First-principles data

Within RPBE, phosphorus substituted for copper at the (101)[010] symmetrical tilt grain boundary in theta-CuAl₂ (one solute atom per 0.92 nm²) (remark: not checked against measurements; a lower structure of the clean boundary exists) is found to have a Rice-Wang change in the work of separation per solute atom (negative if embrittling) (solute at its most stable site on either fracture surface) of -0.86 eV.
Within RPBE, O at the coincidence-site interface formed by joining Mo(110) to Ti(0001) (one solute atom per 1.05 nm², matched at 15:14 surface cells, rotated by 0.4°, Ti strained by 1.4% and -0.6%) (remark: the same calculation in r2SCAN missed its lab check; an idealized interface, with no sites tried inside the Ti; the partner has distorted; a lower, rearranged form isn't counted; the host has moments that may be an artifact) is found to have a Rice-Wang change in the work of separation per solute atom (negative if embrittling) (solute on the Ti fracture surface) of -1.50 eV.
O at the Ir(111)/bcc Ta(110) coincidence interface (one solute atom per 0.77 nm², matched at 6:5 surface cells, rotated by 19.5°, Ta strained by 0.8% and -1.3%) was studied in PBEsol (remark: the same calculation in r2SCAN missed its lab check; an idealized interface, with no sites tried inside the Ta; the conductor would break within itself first), where its Rice-Wang change in the work of separation per solute atom (negative if embrittling) (solute on the Ir fracture surface) equals 1.56 eV.
Within RPBE, S substituting for Co at the coincidence interface of Si-terminated CoSi2(111) with β-Si3N4(0001) (one solute atom per 0.49 nm², matched at 4:1 surface cells, rotated by 0°, Si3N4 strained by -1.2% and -1.2%) (remark: the same calculation in r2SCAN missed its lab check; an idealized interface, with no sites tried inside the Si3N4; the fracture surfaces are metastable) is found to have a Rice-Wang change in the work of separation per solute atom (negative if embrittling) (solute on the CoSi2 fracture surface) of -1.00 eV.
B at the coincidence interface of Rh(111) with Ti-terminated TiN(111) (one solute atom per 1.00 nm², matched at 16:13 surface cells, rotated by 13.9°, TiN strained by -0.4% and -0.4%) was studied in RPBE (remark: the same calculation in r2SCAN missed its lab check; an idealized interface, with no sites tried inside the TiN; the conductor would break within itself first), where its Rice-Wang change in the work of separation per solute atom (negative if embrittling) (solute on the TiN fracture surface) equals 1.27 eV.
Within PBEsol, C-doped Σ5 (001) twist grain boundary in bcc Mo (one solute atom per 0.99 nm²) (remark: only its sign in r2SCAN was checked against measurements) is found to have a Rice-Wang change in the work of separation per solute atom (negative if embrittling) (solute left where the cleavage finds it) of 0.09 eV.
Within r2SCAN, interstitial hydrogen at the Σ = 5 (210)[001] symmetrical tilt grain boundary in fluorite-type NiSi₂ (one solute atom per 1.30 nm²) (remark: not checked against measurements; the cut leaves faces that lie above the crystal's plain ones) is found to have a Rice-Wang change in the work of separation per solute atom (negative if embrittling) (solute at its most stable site on either fracture surface) of -0.93 eV, a change in the work of separation per area (solute at its most stable site on either fracture surface) of -0.11 J/m² and a free-surface segregation energy from an interstitial site in bulk NiSi2 (negative if bound) (solute at its most stable site on either fracture surface) of -2.31 eV.
Within r2SCAN, Co at the Cu/TaN coincidence phase boundary, (111) plane of Cu against the N-terminated (0001) plane of WC-type TaN (one solute atom per 0.66 nm², matched at 4:3 surface cells, rotated by 30°, TaN strained by -0.6% and -0.6%) (remark: this method missed its lab check; an idealized interface, with no sites tried inside the TaN; the fracture surfaces are metastable) is found to have a Rice-Wang change in the work of separation per solute atom (negative if embrittling) (solute on the TaN fracture surface) of -0.32 eV and a change in the work of separation per area (solute on the TaN fracture surface) of -0.08 J/m².
Within RPBE, WSi₂ (C11b) (211) twin boundary with Al on W sites (one solute atom per 0.85 nm²) (remark: not checked against measurements) is found to have a Rice-Wang change in the work of separation per solute atom (negative if embrittling) (solute at its most stable site on either fracture surface) of -1.80 eV.
S substituting for Ti at the metastable form of the coincidence interface of C54 TiSi2(001) with N-terminated wurtzite AlN(000-1) (one solute atom per 0.79 nm², matched at 4:9 surface cells, rotated by 0.1°, AlN strained by 2.5% and 1.9%, with a the shortest axis and c the longest) was studied in PBEsol (remark: the same calculation in r2SCAN missed its lab check; an idealized interface, with no sites tried inside the AlN; the clean interface may be only metastable; the fracture surfaces are metastable; the conductor would break within itself first), where its Rice-Wang change in the work of separation per solute atom (negative if embrittling) (solute on the TiSi2 fracture surface) equals -1.22 eV.
Within RPBE, nitrogen at the coincidence-lattice interface of copper (111) with the (0001) face of β-phase Si₃N₄ (one solute atom per 0.50 nm², matched at 9:1 surface cells, rotated by 0°, Si3N4 strained by -0.3% and -0.3%) (remark: the same calculation in r2SCAN missed its lab check; an idealized interface, with no sites tried inside the Si3N4; the conductor would break within itself first; the fracture surfaces are metastable; includes a transfer of charge that parted faces wouldn't have) is found to have a Rice-Wang change in the work of separation per solute atom (negative if embrittling) (solute on the Si3N4 fracture surface) of 0.28 eV.
Within PBEsol, Al-site S at the commensurate RuAl(110)/TaN(0001) heterointerface, with TaN in the WC structure type and Ta-terminated (one solute atom per 1.51 nm², matched at 6:10 surface cells, rotated by 24.7°, TaN strained by 1.6% and -0.5%) (remark: the same calculation in r2SCAN missed its lab check; an idealized interface, with no sites tried inside the TaN; the conductor would break within itself first) is found to have a Rice-Wang change in the work of separation per solute atom (negative if embrittling) (solute on the TaN fracture surface) of -0.48 eV.
Within r2SCAN, platinum segregated at the Mo(001)∥TiN(001) coincidence interface (one solute atom per 0.79 nm², matched at 8:9 surface cells, rotated by 45°, TiN strained by -0.7% and -0.7%) (remark: this method missed its lab check; an idealized interface, with no sites tried inside the TiN) is found to have a Rice-Wang change in the work of separation per solute atom (negative if embrittling) (solute on the Mo fracture surface) of 1.03 eV and a change in the work of separation per area (solute on the Mo fracture surface) of 0.21 J/m².
Ni-site Cl at the commensurate NiAl(110)/TaN(0001) heterointerface, with TaN in the WC structure type and Ta-terminated (one solute atom per 1.51 nm², matched at 13:20 surface cells, rotated by 16.1°, TaN strained by 1.5% and -0.6%) was studied in PBEsol (remark: the same calculation in r2SCAN missed its lab check; an idealized interface, with no sites tried inside the TaN; the conductor would break within itself first), where its Rice-Wang change in the work of separation per solute atom (negative if embrittling) (solute on the TaN fracture surface) equals -4.37 eV.
Within PBEsol, Sc at the Σ11 (113)[11̄0] symmetric tilt grain boundary of fcc Ir (one solute atom per 0.86 nm²) (remark: only its sign in r2SCAN was checked against measurements) is found to have a Rice-Wang change in the work of separation per solute atom (negative if embrittling) (solute left where the cleavage finds it) of -0.69 eV.
Within RPBE, Ru-site Cu at the commensurate RuAl(110)/3C-SiC(111) heterointerface, Si-terminated on the SiC side (one solute atom per 1.64 nm², matched at 13:20 surface cells, rotated by 16.1°, SiC strained by 0.8% and -1.3%) (remark: the same calculation in r2SCAN missed its lab check; an idealized interface, with no sites tried inside the SiC) is found to have a Rice-Wang change in the work of separation per solute atom (negative if embrittling) (solute on the RuAl fracture surface) of -0.18 eV.
Si substituting for Al at the Σ3 (111)[1-10] symmetric tilt grain boundary in CsCl-type IrAl (one solute atom per 0.62 nm²) was studied in PBEsol (remark: not checked against measurements; the fracture surfaces are metastable), where its Rice-Wang change in the work of separation per solute atom (negative if embrittling) (solute at its most stable site on either fracture surface) equals -0.62 eV.
Within RPBE, Cl substituting for Ir at the metastable form of the coincidence interface of IrAl(110) with O-terminated α-quartz SiO2(0001) (one solute atom per 1.27 nm², matched at 10:6 surface cells, rotated by 0°, SiO2 strained by 1.4% and -0.6%) (remark: the same calculation in r2SCAN missed its lab check; an idealized interface, with no sites tried inside the SiO2; the partner has distorted; the clean interface may be only metastable; the conductor would break within itself first; the fracture surfaces are metastable; the bare oxygen-rich face may have a lower form) is found to have a Rice-Wang change in the work of separation per solute atom (negative if embrittling) (solute on the IrAl fracture surface) of -1.48 eV.
N segregated at the Σ5 (210)[001] symmetric tilt grain boundary in fcc Rh (one solute atom per 0.81 nm²) was studied in PBEsol (remark: only its sign in r2SCAN was checked against measurements), where its Rice-Wang change in the work of separation per solute atom (negative if embrittling) (solute at its most stable site on either fracture surface) equals -1.22 eV.
Mo at the (11-23)[1-100] symmetric tilt grain boundary in hcp Ru (one solute atom per 0.83 nm²) was studied in PBEsol (remark: only its sign in r2SCAN was checked against measurements), where its Rice-Wang change in the work of separation per solute atom (negative if embrittling) (solute left where the cleavage finds it) equals 0.24 eV.
Within PBEsol, interstitial C at the coincidence interface of Al3Sc(111) with Si-terminated 3C-SiC(111) (one solute atom per 1.16 nm², matched at 4:13 surface cells, rotated by 13.9°, SiC strained by 4.1% and 4.1%) (remark: the same calculation in r2SCAN missed its lab check; an idealized interface, with no sites tried inside the SiC; the conductor would break within itself first) is found to have a Rice-Wang change in the work of separation per solute atom (negative if embrittling) (solute on the Al3Sc fracture surface) of -0.16 eV.
Within RPBE, Ru on the Ti site at the (131) twin boundary in C54 TiSi₂ (one solute atom per 0.73 nm², with a the shortest axis and c the longest) (remark: not checked against measurements) is found to have a Rice-Wang change in the work of separation per solute atom (negative if embrittling) (solute left where the cleavage finds it) of -0.41 eV.
interstitial C at the coincidence interface of B20 CoSi(001) with Ti(0001) (one solute atom per 1.15 nm², matched at 6:15 surface cells, rotated by 0°, Ti strained by 3.4% and -0.5%) was studied in PBEsol (remark: the same calculation in r2SCAN missed its lab check; an idealized interface, with no sites tried inside the Ti; the partner has distorted; the interface was relaxed in a higher electronic state; a lower, rearranged form isn't counted; the conductor would break within itself first), where its Rice-Wang change in the work of separation per solute atom (negative if embrittling) (solute on the Ti fracture surface) equals 0.17 eV.
Within RPBE, Zr at the coincidence-site interface formed by joining Cu(111) to Ru(0001) (one solute atom per 0.72 nm², matched at 13:12 surface cells, rotated by 16.1°, Ru strained by -2.7% and -2.7%) (remark: the same calculation in r2SCAN missed its lab check; an idealized interface, with no sites tried inside the Ru; the conductor would break within itself first) is found to have a Rice-Wang change in the work of separation per solute atom (negative if embrittling) (solute on the Cu fracture surface) of 1.08 eV.
interstitial N at the Σ11 (113)[1-10] symmetric tilt grain boundary in L12 Al3Sc (one solute atom per 1.11 nm²) was studied in PBEsol (remark: not checked against measurements), where its Rice-Wang change in the work of separation per solute atom (negative if embrittling) (solute left where the cleavage finds it) equals 0.01 eV.
C on a Si site at the Σ5 (310)[001] symmetric tilt grain boundary of CaF2-type CoSi₂ (one solute atom per 0.89 nm²) was studied in PBEsol (remark: not checked against measurements; the fracture surfaces are metastable), where its Rice-Wang change in the work of separation per solute atom (negative if embrittling) (solute left where the cleavage finds it) equals 0.07 eV.
Within RPBE, C at the Σ7 (321)[-111] symmetric tilt grain boundary in fcc Cu (one solute atom per 0.96 nm²) (remark: only its sign in r2SCAN was checked against measurements) is found to have a Rice-Wang change in the work of separation per solute atom (negative if embrittling) (solute at its most stable site on either fracture surface) of -0.08 eV.
Cu at the coincidence interface of Al(111) with Al2-terminated α-Al2O3(0001) (one solute atom per 0.83 nm², matched at 3:1 surface cells, rotated by 30°, Al2O3 strained by 2.8% and 2.8%) was studied in RPBE (remark: the same calculation in r2SCAN missed its lab check; an idealized interface, with no sites tried inside the Al2O3; the interface's composition is only metastable; the fracture surfaces are metastable; the conductor would break within itself first), where its Rice-Wang change in the work of separation per solute atom (negative if embrittling) (solute on the Al2O3 fracture surface) equals 0.33 eV.
P at the coincidence interface of Cu(111) with O-terminated α-quartz SiO2(0001) (one solute atom per 0.66 nm², matched at 4:1 surface cells, rotated by 0°, SiO2 strained by 2.8% and 2.8%) was studied in PBEsol (remark: the same calculation in r2SCAN missed its lab check; an idealized interface, with no sites tried inside the SiO2; the conductor would break within itself first; the bare oxygen-rich face may have a lower form), where its Rice-Wang change in the work of separation per solute atom (negative if embrittling) (solute on the Cu fracture surface) equals -0.40 eV.
Within r2SCAN, N at the coincidence interface of Rh(111) with Ta-terminated WC-type TaN(0001) (one solute atom per 1.00 nm², matched at 16:13 surface cells, rotated by 13.9°, TaN strained by 1.5% and 1.5%) (remark: this method missed its lab check; an idealized interface, with no sites tried inside the TaN; the host has moments that may be an artifact; the conductor would break within itself first) is found to have a Rice-Wang change in the work of separation per solute atom (negative if embrittling) (solute on the TaN fracture surface) of -2.35 eV and a change in the work of separation per area (solute on the TaN fracture surface) of -0.38 J/m².
Within RPBE, Si substituting for Al at the coincidence interface of Al3Sc(111) with O-terminated α-quartz SiO2(0001) (one solute atom per 0.87 nm², matched at 3:4 surface cells, rotated by 30°, SiO2 strained by 1.7% and 1.7%) (remark: the same calculation in r2SCAN missed its lab check; an idealized interface, with no sites tried inside the SiO2; the partner has distorted; a lower structure may exist; the conductor would break within itself first; the fracture surfaces are metastable; the bare oxygen-rich face may have a lower form) is found to have a Rice-Wang change in the work of separation per solute atom (negative if embrittling) (solute on the Al3Sc fracture surface) of 0.09 eV.
Within PBEsol, Cl substituting for Si at the coincidence interface of Si-terminated CoSi2(111) with Si-terminated 3C-SiC(111) (one solute atom per 1.10 nm², matched at 9:13 surface cells, rotated by 13.9°, SiC strained by 1.5% and 1.5%) (remark: the same calculation in r2SCAN missed its lab check; an idealized interface, with no sites tried inside the SiC; includes a transfer of charge that parted faces wouldn't have) is found to have a Rice-Wang change in the work of separation per solute atom (negative if embrittling) (solute on the SiC fracture surface) of -2.72 eV.